CsAuSnS3 (C2/m, monoclinic); r2SCAN+rVV10 shifted to the HSE06 gap; n_∞: 2.25; high-frequency dielectric constant: 5.04; refractive index at 589 nm: 2.39; birefringence in the long-wavelength limit: 0.181; birefringence Δn at 589 nm: 0.261; direct absorption onset at α = 1 μm⁻¹: 2.68 eV
CaPTe3 (P2_1/c, monoclinic); r2SCAN+rVV10; m*_DOS (electrons): 2.7 mₑ; effective conduction band density of states (300 K): 1.1e+20 cm^-3; energy separation between the two lowest conduction bands: 0.00 eV; m_h*: 1.1 mₑ; density of states effective mass of holes: 2.9 mₑ; 300 K effective density of valence-band states N_V: 1.3e+20 cm^-3
BaEuSn (Pnma, orthorhombic); r²SCAN; distance to the convex hull: 0.0 meV atom⁻¹; cohesive energy: 3.27 eV/atom; volumetric mass density: 5.67 g/cm^3; ΔH_f (incl. SOC): -0.780 eV/atom
brüggenite (Ca(IO3)2·H2O); r²SCAN; energy separation between the two highest valence bands: 0.00 eV
AgPdInF6 (P42nm); r²SCAN; Curie-Weiss temperature θ_CW: -10 K
V3CrPt12 (P4/mmm, tetragonal); r²SCAN; electric field gradient (EFG) V_zz at chromium nuclei: -1.09 ×10²¹ V/m²; (V_xx − V_yy)/V_zz at the Cr site: 0.00; Cr quadrupolar coupling magnitude: 3.95 MHz; frequency of the uppermost Cr NQR line: 1.98 MHz
Tl2NbBr6 (P2_1/c, monoclinic); r2SCAN+rVV10 shifted to the HSE06 gap; n_∞: 2.34; high-frequency dielectric constant: 5.47; refractive index at 589 nm: 2.18; birefringence in the long-wavelength limit: 0.068; birefringence Δn at 589 nm: 0.216; direct absorption onset at α = 1 μm⁻¹: 1.36 eV
Sr2AuAs2 (C2/m, monoclinic); r2SCAN+rVV10; Bader partial charge averaged over Sr sites: 1.42 e; Bader partial charge averaged over Au sites: -0.73 e; Bader partial charge averaged over As sites: -1.06 e
Ca2RuGa2 (Immm, orthorhombic); r²SCAN; number of 4d electrons per ruthenium atom in filled states: 7.7; band center ε_4d − E_F of occupied Ru states: -1.64 eV; number of 4s electrons per gallium atom in filled states: 1.4; band center ε_4s − E_F of occupied Ga states: -6.30 eV; number of 4p electrons per gallium atom in filled states: 2.5; band center ε_4p − E_F of occupied Ga states: -2.19 eV
TeSe2 (R-3m, rhombohedral); r2SCAN+rVV10; shear modulus G: 17.0 GPa; modulus of elasticity in tension: 42.9 GPa; Poisson's ratio: 0.26; volumetric mass density: 5.71 g/cm^3; B: 26.8 GPa; A^U: 2.1
Ca2Pt3ZnGa4 (P-4m2, tetragonal); r²SCAN; density of states at the Fermi level with spin-orbit coupling: 0.45 per eV per atom
Ba4InO2 (Ima2, orthorhombic); HSE06; computed electronic band gap: 0.00 eV
TlAc2US6 (R3, rhombohedral); r2SCAN+rVV10 shifted to the HSE06 gap; n_∞: 2.51; high-frequency dielectric constant: 6.31; refractive index at 589 nm: 2.92; birefringence in the long-wavelength limit: 0.038; birefringence Δn at 589 nm: 0.104; direct absorption onset at α = 1 μm⁻¹: 1.97 eV
SrPt3In2 (P6/mmm, hexagonal); r²SCAN; shear modulus G: 57.1 GPa; modulus of elasticity in tension: 148 GPa; Poisson's ratio: 0.29; volumetric mass density: 11.9 g/cm^3; B: 116 GPa; A^U: 0.16
SrSn3Se4 (Pm, monoclinic); r2SCAN+rVV10 shifted to the HSE06 gap; principal refractive index at 589 nm (axis inclined 21° to c): 4.15; refractive index at 589 nm for light polarized at 23° to a: 4.50; refractive index at 589 nm for light polarized along b: 4.86
TiOF2 (C222_1, orthorhombic); r2SCAN+rVV10; K/G: 1.56; v_l: 5.69 km/s; transverse speed of sound: 3.34 km/s; Debye sound velocity v_D: 3.71 km/s; T_Debye: 481 K; κ_ph,min: 1.3 W/(m K)